Simulation summary

With LDA, we obtain for AsS2 (P-3m1) a formation energy per atom of -0.12 eV/atom.

Calculations on CuCoCl3I (P1) with r²SCAN yield an electronic DOS in a window of about ±0.2 eV centered on the Fermi energy of 0.554 states/eV per atom, a degree of spin polarisation around EF of -92.71 % and a largest local magnetic moment (spin contribution) of 2.605 μ_B.

Calculations on YInOS2 (P4/nmm) with r²SCAN yield an isotropic shear modulus μ (Hill approximation) of 36.90 GPa, an isotropic Young's modulus in the Voigt–Reuss–Hill (VRH) scheme of 96.64 GPa, an elastic stiffness constant C11 of 152.8 GPa, an elastic stiffness constant C12 of 51.01 GPa and an elastic stiffness constant C13 of 51.55 GPa.

With PBEsol, we obtain for CaLa2SiO6 (R-3) an electron band mass of 2.58 m0.

With PBEsol, we obtain for Ag2Fe (Pnma) a formation energy per atom of 0.28 eV/atom.

With PET-OMat-S (machine-learned potential), we obtain for Ga4In2PSb5 (Cm) a formation energy per atom of -0.14 eV/atom.

Calculations on AuY4Zn (P4/mmm) with SCAN+rVV10 yield an average volume per atom of 26.4 Å³ per atom.

Calculations on BeGeTe4Tl2 (I-42m) (ordered I-42m structure with 33% unlike-atom pairs) with r²SCAN yield a crystallographic density Dx of 6.904 g/cm^3, a nearest-neighbor distance averaged over all atoms of 2.744 angstrom, an a of 8.506 angstrom and a unit-cell edge length c of 19.96 angstrom.